DFT results

## calcia [Fm-3m], decohesion between adjacent (110) planes, cleaved with a step, in-plane cell dimensions 4.79 × 6.78 Å
r2SCAN+rVV10 on r2SCAN geometries results
remark: not checked against measurements
relaxed cleavage energy (sum over both faces, most stable structure found in r2SCAN): 2.87 J/m²

## amorphous In-Zn oxide (In:Zn = 1:5), Zn atom (bonded to 4 O; 3.53 Å from the defect) at an O vacancy holding two H (charge 0; as two H on metals; the missing O was bonded to 2 In and 2 Zn; nearest metals Zn at 2.1 Å, Zn at 2.1 Å, In at 2.2 Å, In at 2.8 Å and Zn at 3.2 Å)
r2SCAN results
remark: not checked against measurements; a learned potential made the glass; with the core hole its sign may differ
initial-state Zn 1s core-level binding energy shift relative to the Zn average in the defect-free film: 0.16 eV
defect-induced initial-state shift in the Zn 1s binding energy of the same atom: -0.03 eV